compound	space group	system	functional	remark	result
gaseous RuO3	-	name: ruthenium trioxide	r2SCAN-D4//ωB97X-D3(BJ)	not checked against measurements; the double hybrid and the other functionals disagree	adiabatic ionization energy 10.55 eV; VDE (anion) 3.03 eV
theta-TaN	P-6m2	V_{Ta}-mediated Mg_{Ta} diffusion, path: the lowest for long-range travel within one plane	DFT (r2SCAN)	not checked against measurements	lowest principal value of the migration dipole tensor, P_saddle − ⟨P_ground⟩ with the ground state averaged over its orientations (positive when it dilates the lattice) -2.6 eV; ΔP_2 (ΔP_1 ≤ ΔP_2 ≤ ΔP_3), principal values of the saddle-point elastic dipole minus the orientation-averaged ground-state dipole, positive = expansive -1.6 eV; maximum eigenvalue of the elastic dipole difference P_saddle − ⟨P_gs⟩, with ⟨ ⟩ the average over orientations (positive = expansive) 5.3 eV
otherwise clean Si(001)-(2×1) with one P substituent in the nearest equivalent top site unbonded to the site	-	reaction SiH2* → SiH* + H* (decomposition of an adsorbed fragment; the group's H moves to a surface Si atom that is bonded to its site) bridging neighbouring atoms of two dimers in one row (Si and Si), in-plane supercell area 2.36 nm²	HSE06-D3(BJ)//r2SCAN+rVV10	not checked against measurements; a structure isn't fully relaxed	reaction energy 0.14 eV
amorphous Al2O3 bearing 7.2 fluorine atoms per square nanometer	-	Hf atom (in Cl3Hf; bonded to 3 Cl, and to 2 F and O of the surface) of reacted HfCl4 (split into Cl3Hf (on F and O) and Cl (on Al)), adsorbed at an areal density of 0.90/nm²	r2SCAN ΔSCF on r2SCAN+rVV10 geometries	not checked against measurements; one small patch, and a learned potential made the glass; the surface is metastable, as it has a lower form; other products may be lower; less sure for a transition metal in a compound	Hf 4f7/2 chemical shift referenced to the hafnium atom bonded to 4 Cl in the free HfCl4 molecule -0.28 eV; initial-state Hf 4f7/2 chemical shift referenced to Hf bonded to 4 Cl atoms in the free HfCl4 molecule 0.49 eV; Hf 4f7/2 final-state shift (screening part only) vs. Hf bonded to 4 Cl in HfCl4(g) -0.77 eV
Si0.5Ge0.5(100)-2×1 capped with one H per dimer atom	-	etch step (*Ge)(*Si)SiH2 + H(g) → (*Si)SiH3 + *Ge• (H• breaking the Si-Ge back bond, from the Si side; once the site has reacted with 1 H2), Si site, starting bond distances to H/H/Si/Ge = 1.49/1.49/2.35/2.39 Å, 1.22 nm² cell	HSE06-D3(BJ)//r2SCAN+rVV10 with a ωB97M-V cluster correction	not checked against measurements; one random arrangement of the alloy	energy of the product relative to the separated reactants -1.21 eV
antiparallel bilayer of CdI2-type CaCl2 on InSe in AbbA CbA stacking	-	bottom-up stacking notation, uppercase anions, strained into a commensurate 1×1 cell	HSE06 on r2SCAN+rVV10 geometries	not checked against measurements	computed band gap 2.32 eV
ScAl3	Pm-3m	hydrogen atoms inserted at random interstitial positions, 12.0 per 100 host sites, initial site from a DFT search	DFT (PBEsol)	the interstitials may not be on their most stable site	root-mean-square displacement of atoms from their ideal lattice positions 0.08 Å; largest principal strain against the perfect crystal at equal volume (in any cell, uncertain by up to 2 points) 0.3 %; average interstitial–Al coordination number 2.4; average interstitial–Sc coordination number 2
Cu(111) with 1.1 Br/nm² on the terrace	-	etch step *CuBr + *Br → CuBr2(g) (the Cu is an adatom, and takes Br from the terrace), 0.88 nm² slab cell	rev-vdW-DF2//r2SCAN+rVV10	not checked against measurements; a higher saddle may lie on the way	kinetic barrier 0.10 eV; activation energy of the reverse reaction, measured from the adsorbed products 0.17 eV
wurtzite AlN with Yb on 33.3% of the cation sites	-	stress-free, one quasi-random Al32Yb16N48 cell	r2SCAN+rVV10	-	CN_eff(Al) 3.9; d_mean(Al), bond length 1.918 Å; CN_eff(Yb) 4.0; d_mean(Yb), bond length 2.185 Å; CN_eff(N) 3.5; d_mean(N), bond length 1.963 Å
wurtzite AlN	P63mc	vacancy of Al, net spin 2 μB at charge +1 and 3 μB at charge 0	DFT (r2SCAN)	may be a broken-symmetry spin state; this method missed its lab check	(0/+1) defect level above the top of the valence band 0.33 eV; (0/+1) defect level below the bottom of the conduction band 4.57 eV
reaction (Cp)* → CHCHCHCHCH* on Co/Si-terminated CoSi(100)	-	-	harmonic transition-state theory on rev-vdW-DF2	this method missed its lab check on barriers; the barrier may be too low, as DFT didn't follow the whole path	log10 of the forward rate constant in s⁻¹ at 200 °C 2.2; log10 of the forward rate constant in s⁻¹ at 300 °C 4.1; log10 of the forward rate constant in s⁻¹ at 400 °C 5.4; log10 of the reverse rate constant in s⁻¹ at 300 °C 6.1
the gas-phase dissociative electron attachment e⁻ + NHiPr → (CH3)2CNH + H⁻	-	parent molecule: isopropylaminyl radical	B2GP-PLYP-D3(BJ)//ωB97X-D3(BJ)	not checked against measurements	E_th (thermochemical, 0 K) 0.42 eV
Pmmn Cu3Al(100) with 7.6 O atoms per nm², deposited at random and annealed	-	mean of 2 samples, 92 Å² surface cell, with the a axis shorter than b	r2SCAN + Boltzmann transport	this method missed its lab check on pure metals	degree of diffuse electron scattering, 1 - p (0 when purely specular) 0.698; surface-scattering contribution to the resistivity–thickness product per surface, thick-film limit, averaged over current directions 11.67 μΩ cm nm; (ρ_film − ρ_0)·t/2 for a thick film with two identical surfaces, j ∥ [001] 11.54 μΩ cm nm; (ρ_film − ρ_0)·t/2 for a thick film with two identical surfaces, j ∥ [010] 11.80 μΩ cm nm
Ir(EtCp)(COD)/O3/H2 thermal ALD process for Ir on Ir(111)	-	doses: 10 Pa for 2 s then 100 Pa for 10 s then 100 Pa for 10 s, with 5 s purges, cod: 1,5-cyclooctadiene	a mean-field microkinetic model on rev-vdW-DF2 (worse than guessing on published processes)	this model missed its lab check; the model has no sink for the precursor's carbon, so any that stays limits growth; self-limited growth	net Ir gain per ALD cycle at a substrate temperature of 300 °C 0.57 atoms/nm²
Si	Fd-3m	Si primary knock-on atom (PKA), E_PKA = 20.6 eV, one run, T = 0 K, 144 atoms, CN = 4 (Si), initial velocity along [1 0.28 0.54], 26° off the PKA→bonded neighbor vector, impact parameter b = 1.0 Å to Si 2.1 Å ahead	r2SCAN molecular dynamics	-	potential energy increase ΔU with respect to the ideal lattice after 36.37 fs 10.56 eV; potential energy increase ΔU with respect to the ideal lattice after 56.44 fs 14.50 eV; potential energy increase ΔU with respect to the ideal lattice after 83.03 fs 17.11 eV
amorphous multicomponent oxide with In, Ga and Zn cations in a mole ratio of 3:1:1	-	O atom (bonded to 3 In and 1 Ga; 3.29 Å from the defect) at an O vacancy holding one H (charge +1; as H on metal; the missing O was bonded to 2 In and 2 Zn; nearest metals Zn at 2.0 Å, In at 2.1 Å, In at 2.4 Å, Zn at 2.6 Å and Zn at 3.1 Å)	DFT (r2SCAN)	not checked against measurements; a learned potential made the glass; without the cell's charged background, about 0.2 eV higher per unit of positive charge; with the core hole its sign may differ	initial-state O 1s binding energy relative to the average for oxygen in the defect-free film 0.29 eV; initial-state oxygen 1s core-electron binding energy minus that of the same atom without the defect 0.14 eV
[Sn(OH)6]2- + HF = [SnF(OH)5]2- + H2O (aqueous)	-	-	ωB97M-V/SMD//B3LYP-D4 with no outer waters	not checked against measurements, and ωB97M-V/SMD's mean absolute error on binding constants is 8.1 log units	log K_eq at 25 °C 11.2; Δ_rG⦵(25 °C) -63.9 kJ mol⁻¹
[Cu(C6H4O2)2]2- (solvent: water)	-	square planar, doublet, ligand bound by 4 phenolic O; ligand, in any protonation state: catecholate	ωB97M-V/SMD//B3LYP-D4 with no outer waters	-	HOMO energy -6.876 eV; lowest unoccupied molecular orbital (LUMO) energy (state may be diffuse) 0.872 eV; Gibbs energy of solvation in a continuum solvent -710.8 kJ mol⁻¹; μ about the COM 0.02 D
decomposition of surface-bound CH3NH to surface-bound CH3 and NH on silicon-terminated tetragonal WSi2(112)	-	-	rev-vdW-DF2	not checked against measurements	reaction energy at infinite separation of the adsorbed species -0.80 eV
amorphous multicomponent oxide with In, Ga and Zn cations in a mole ratio of 1:3:2	-	Ga atom (neighbours O at 1.81, 1.83 and 1.84 Å; H at 1.68 Å; nearest metal Ga at 2.86 Å; 1.68 Å from the defect) at an O vacancy holding two H (charge +2; as one H on metal and a hydroxyl; the missing O was bonded to 2 Ga and 1 Zn; nearest metals Ga at 1.9 Å, Ga at 2.0 Å, Zn at 2.9 Å, Ga at 3.3 Å and Ga at 3.3 Å)	r2SCAN ΔSCF	not checked against measurements; a learned potential made the glass; without the cell's charged background, about 0.2 eV higher per unit of positive charge	Ga 2p core-level binding energy shift relative to the Ga average in the defect-free film 0.76 eV
4H-SiC	-	As_{Si}–V_{Si}, 4H polytype, charge -1, spin 1, on the quasi-cubic site of Si and the quasi-cubic site of Si, about C1 symmetry, nucleus: Si with 4 C at 1.83 to 1.90 Å, 4.92 Å from the atom with the most spin	r2SCAN on HSE06 geometries	-	net spin within the atom's Voronoi cell 0.004 electrons
asymmetric 78° (1 -2 4)/(-1 0 1) bicrystal boundary in TiSi (FeB prototype)	-	-	DFT (r2SCAN)	a lower structure may exist	maximum interstitial hole radius, hole centre to nearest atom centre 2.19 Å
the reaction MoO(NH2)Cl2* → MoOCl2* + NH2* on Mo/N-terminated β-Mo2N(001)	-	-	r2SCAN+rVV10//rev-vdW-DF2	the same calculation in rev-vdW-DF2 missed its lab check	forward barrier E_a,fwd, referenced to the adsorbed reactant 1.29 eV
Pd2Si	P-62m	N_{i} diffusion	DFT (r2SCAN)	not checked against measurements	migration energy E_m along [001] excluding zero-point energy 1.08 eV; migration energy E_m along [001] including zero-point energy 1.10 eV
amorphous In-Ga-Zn oxide (In:Ga:Zn = 5:1:3)	-	Ga atom (bonded to 4 O; 3.57 Å from the defect) at an O vacancy holding one H (charge -1; as H on metal; the missing O was bonded to 2 In, 1 Ga and 1 Zn; nearest metals In at 1.8 Å, In at 1.9 Å, In at 2.7 Å, In at 3.3 Å and Ga at 3.6 Å)	DFT (r2SCAN)	such values missed their lab check; a learned potential made the glass; it may ionize in a larger cell; metals trap two of the electrons, and in HSE06 such forms are almost never as stable as charge +1	⁷¹Ga quadrupolar coupling constant C_Q 13.8 MHz; EFG tensor asymmetry 0.62
gas-phase dissociative electron attachment e⁻ + GeH2(iPr) → GeH(iPr) + H⁻	-	-	ωB97M-V//ωB97X-D3(BJ)	not checked against measurements	E_th (thermochemical, 0 K) 1.58 eV
gas-phase ion-pair formation e⁻ + GaMe2(GeH3) → GaMe2⁺ + GeH3⁻ + e⁻	-	-	CCSD(T)//ωB97X-D3(BJ)	not checked against measurements	E_th (thermochemical, 0 K) 7.28 eV
the gas-phase dissociation CCl3I⁻ → CCl2I⁻ + Cl	-	-	ωB97M-V//ωB97X-D3(BJ)	not checked against measurements	ΔE_diss(0 K) 2.48 eV
anatase TiO2:Ca (1 Ca replacing Ti, 1 O vacancy, 8-formula-unit cell)	-	most stable of the configurations tested, unstressed, monoclinic Cm	r2SCAN+rVV10	not checked against measurements; the anatase cell is probably only metastable	O contribution to the valence band maximum 0.93; Ti contribution to the valence band maximum 0.07; Ti contribution to the conduction band minimum 0.96
glassy InGaZnO4	-	O atom (bonded to 2 In and 1 Zn at 1.94 to 2.13 Å), sample 2, generated by quenching, no defect introduced	LAK on r2SCAN geometries	such values missed their lab check; a learned potential made the glass	¹⁷O NMR quadrupolar coupling parameter C_Q 5.00 MHz
Al(CH3CH(CH2)CH3)3F* + TiF3* → Al(CH3CH(CH2)CH3)2F* + Ti(CH3CH(CH2)CH3)F3* on the Al-terminated Al3Ti(110) surface	-	-	rev-vdW-DF2	this method missed its lab check; the barrier may be too low, as DFT didn't follow the whole path	activation energy relative to the separately adsorbed reactants 0.40 eV
gas-phase dissociative electron attachment e⁻ + Si(tBu)Cl2 → Si(tBu)Cl⁻ + Cl	-	-	r2SCAN-D4//ωB97X-D3(BJ)	not checked against measurements	E_th (thermochemical, 0 K) 2.56 eV